DFT results

HSE12s run on YAsSe (Pnma), (010) surface, 7.7 Å film (remark: doubtful: it includes the strain energy of another functional's geometry) finished: specific surface energy = 0.89 J/m2
TASK run on Sc5Sb4Te (0 0 1) surface (I4/m, No. 87), 11.6 Å slab finished: average DOS within approximately ±0.2 eV of the Fermi level = 0.219 states/eV per atom
LDA+SOC run on Fe2NiGa (1 0 0) surface (I4/mmm, No. 139), 3.5 Å slab finished: magnetic moment = 1.33 μ_B/atom
HSE12s run on SrCoGa5 (P4/mmm, No. 123) finished: average DOS within approximately ±0.4 eV of the Fermi level = 0.325 states/eV per atom
DFT-PBEsol run on ordered MnP0.5As0.5 (Pmn21, No. 31), Va(As)^{0} center, simulation box of 32 atoms finished: average outward movement of the atoms coordinating the defect site = -0.022 angstrom, maximum host-atom displacement Δr_max = 0.077 angstrom
DFT-PBEsol run on UNi4Zn (F-43m), Cu substituting for Zn, 1 in 4 finished: average DOS within approximately ±0.4 eV of the Fermi level = 1.282 states/eV per atom
r²SCAN+SOC run on L12 Pt3In (Pm-3m), Al substituting for Pt, 1 in 24 finished: average DOS within approximately ±0.4 eV of the Fermi level = 0.511 states/eV per atom
DFT-PBEsol run on Ag2Cu3Al2 (P3m1) finished: compression modulus = 125 GPa
MS1 run on LaTaN2O (Fmmm, No. 69) finished: median optical excitation energy = 4.324 eV
r²SCAN+SOC run on Sr2Pt4Zn3Al (P-4m2, No. 115) finished: average DOS within approximately ±0.4 eV of the Fermi level = 0.328 states/eV per atom
HISS run on Co2PtNi8 (1 0 0) surface (C2/m, No. 12), 12.3 Å slab (remark: doubtful: the cells may be in different spin or electronic states, so their differences needn't come from the stated change) finished: magnetic moment = 1.05 μ_B/atom
r²SCAN+rVV10 run on Ga3Al2As3Sb2 (0 1 0) surface (Cm, No. 8), 8.3 Å slab finished: computed Eg (direct) = 1.311 eV
DFT (r2SCAN) run on Ti3ZrO (Pm-3m) finished: average DOS within approximately ±0.4 eV of the Fermi level = 0.811 states/eV per atom
SOGGA run on Zr2Ni4InGa (11-20) surface (P-3m1, No. 164), 10.4 Å slab finished: workfunction = 4.32 eV
DFT-PBEsol run on Ga5NP2As2 (Imm2, No. 44), Va(Ga)^{0} center (next to 1 As and 3 P), 30-atom supercell, referenced to the pure elements finished: formation energy E_f = 2.90 eV
hybrid DFT (HSE06) run on AgInSiSe4 (I-4, No. 82) finished: computed largest gap near EF = 2.282 eV, computed HOMO-LUMO gap = 2.282 eV
r²SCAN+rVV10 run on HfBr2I2 (P2/c), neutral Hf vacancy, 30-atom cell, from the pure elements (remark: doubtful: it includes the strain energy of another functional's geometry) finished: formation energy E_f = 8.23 eV
DFT (LDA) run on Mg13Co (C2/m, No. 12), Va(Mg)^{0} center (site 2 of 5), simulation box of 28 atoms finished: average DOS within approximately ±0.4 eV of the Fermi level = 0.446 states/eV per atom
DFT-PBEsol run on Sn2ZrTiO6 (I4mm, No. 107) finished: ρ = 5.838 g cm⁻³, average nearest-neighbor distance = 2.001 angstrom, a = 5.561 angstrom, length of lattice vector c = 8.690 angstrom, ⟨dNN⟩ for Ti = 1.763 angstrom
DFT-PBEsol run on ZnTe (P6422), Fe substituting for Zn, 1 in 12 finished: energy of substitution = 1.62 eV
SCAN+rVV10 run on Zn7S5Se2 (Imm2, No. 44), Va(Se)^{0} center, 28-atom supercell, referenced to the pure elements (remark: doubtful: it includes the strain energy of another functional's geometry) finished: formation energy E_f = 4.19 eV
PET-OMAD-S (machine-learned potential) run on Ta4ZnGaC2 (P-6m2, No. 187), Sn(Ga) center, 1 of 4 replaced finished: energy of substitution = 0.54 eV
hybrid DFT (HSE06) run on MgCdSSe (1 0 0) surface (Pmn21, No. 31), 10.4 Å slab finished: specific surface energy = 0.39 J/m2
PET-MAD-S 1.6 (machine-learned potential) run on Nb6WMo5 (Immm) (remark: without LO-TO splitting) finished: maximum zone-center phonon frequency (no LO-TO splitting) = 216 cm⁻¹
revTPSS run on Pb4SnSSe4 (11-20) surface (R3m, No. 160), 6.4 Å slab finished: computed Eg (direct) = 0.794 eV
DFT-PBEsol run on Sn2Ge3Si7 (Cm, No. 8), As(Ge) center (next to 2 Ge and 2 Si), 1 of 9 replaced finished: computed HOMO-LUMO gap = 0.000 eV
DFT (r2SCAN) run on Sc5SeS5 (1 0 0) surface (C2/m, No. 12), 5.5 Å slab finished: specific surface energy = 1.64 J/m2
DFT (LDA) run on LaCu2P2 (10-11) surface (P-3m1, No. 164), 12.1 Å slab finished: average DOS within approximately ±0.2 eV of the Fermi level = 0.655 states/eV per atom
DFT (r2SCAN) run on ordered W0.8Mo0.2C (P-6m2, No. 187), Nb(W) center (site 1 of 2), 1 of 16 replaced finished: energy of substitution = -0.03 eV
DFT (r2SCAN) run on NiBi2O6 (Pnnm, No. 58), Ni(i)^{0} center, 36-atom supercell, referenced to the pure elements (remark: doubtful: the cells may be in different spin or electronic states, so their differences needn't come from the stated change) finished: formation energy E_f = -1.26 eV
DFT (LDA) run on CoNi (P-6m2) (remark: doubtful) finished: magnetocrystalline anisotropy per atom (positive favours an easy axis over an easy plane) = 0.068 meV/atom, MAE per unit volume (positive for easy-axis anisotropy) = 1.048 MJ/m³ [observed: Co0.5Ni0.5 (alloy, Fm-3m): magnetic anisotropy constant = -0.0108 MJ/m³ (293 K, K1; composition in %)]
hybrid DFT (HSE06) run on PuNiC2 (Amm2), (010) surface, 4.5 Å film finished: average DOS within approximately ±0.2 eV of the Fermi level = 0.147 states/eV per atom, spin polarisation in the vicinity of the Fermi level = 19.99 %, maximum spin magnetic moment on a single atom = 4.490 μB